Simulation summary

compound & space group & case & theory & remark & work function Φ [eV] \\
\hline
BaCoSi2 & Pmmn & (100) surface, 5.8 Å film & hybrid DFT (HSE06) & - & 3.14 \\
Fe3Si & P63/mmc & (0001) surface, 4.1 Å film & hybrid DFT (HSE06) & doubtful & 4.76 \\
ScPtSn & P6$_3$mc, no. 186 & (10-10) surface, slab thickness = 7.8 Å & hybrid DFT (HSE06) & - & 4.73 \\
ScInAlN$_3$ & C2/c, no. 15 & (010) surface, slab thickness = 4.7 Å & DFT (PBEsol) & - & 5.01 \\
Nb6Mo5Mn & Immm & (001) surface, 13.4 Å film & DFT (PBEsol) & - & 4.61 \\
Mo$_2$PtC & P-3m1, no. 164 & (10-10) surface, slab thickness = 10.0 Å & DFT (r2SCAN) & - & 4.17 \\
W$_3$Mo$_2$Ni & Amm2, no. 38 & (010) surface, slab thickness = 9.7 Å & DFT (r2SCAN) & - & 4.17 \\
NbAsSe5 & - & Ti substituting for Nb in a sheet, 1 in 4 & HSE12s & doubtful & 4.88 \\
ThSi2 & P6/mmm & (10-11) surface, 10.7 Å film & r2SCAN+SOC & - & 3.80 \\
Sr$_2$CaAg$_3$ & P-3m1, no. 164 & (11-20) surface, slab thickness = 8.0 Å & r2SCAN+D3(BJ) & - & 2.63 \\
CaYPt4In2 & P-6m2 & (11-20) surface, 9.1 Å film & DFT (PBEsol) & - & 4.00 \\
VPd$_2$NiGe$_2$ & P2$_1$/m, no. 11 & (100) surface, slab thickness = 12.4 Å & DFT (LDA) & - & 4.91 \\
AuSn$_3$Sb & P2$_1$/c, no. 14 & (100) surface, slab thickness = 9.6 Å & hybrid DFT (HSE06) & - & 4.35 \\
MgCuP & P6$_3$mc, no. 186 & (10-10) surface, slab thickness = 13.7 Å & hybrid DFT (HSE06) & doubtful: the run may have ended in a false, metastable or unconverged electronic or spin state & 4.50 \\
AuSn & Pnma, no. 62 & (100) surface, slab thickness = 8.7 Å & DFT (LDA) & - & 4.57 \\
CaMgP$_2$Se$_6$ & - & neutral Mg-on-P antisite in a sheet, periodic cell with 30 atoms & DFT (r2SCAN) & doubtful & 6.14 \\
ScAuGa & P6$_3$/mmc, no. 194 & (11-20) surface, slab thickness = 8.8 Å & DFT (r2SCAN) & - & 4.45 \\
Ta$_5$W$_4$Zn & - & (101)-oriented film, roughly 13 Å in thickness, a {510} face of the cubic parent, outermost tantalum substituted with niobium & HISS & - & 3.90 \\
Pt$_2$NiCu$_9$ & P-3m1, no. 164 & (0001) surface, slab thickness = 12.5 Å & r2SCAN+rVV10 & doubtful: the k-mesh, or the interpolation on it, may be too coarse & 4.99 \\
Ti$_2$GaC & R3m, no. 160 & (11-20) surface, slab thickness = 6.1 Å & r2SCAN+SOC & - & 2.96 \\
TaAl$_6$ & I4/mmm, no. 139 & (101) surface, slab thickness = 8.4 Å & MS-B86bl & - & 3.84 \\
L12-ordered AgCu$_3$ & - & (111) surface, slab thickness = 6.4 Å & rev-vdW-DF2 & - & 5.00 \\
PtSnTe & Pca2$_1$, no. 29 & (100) surface, slab thickness = 13.0 Å & optB88-vdW & - & 4.63 \\
Y$_3$PdCu$_2$ & P4/mmm, no. 123 & (110) surface, slab thickness = 7.3 Å & DFT (PBEsol) & - & 3.29 \\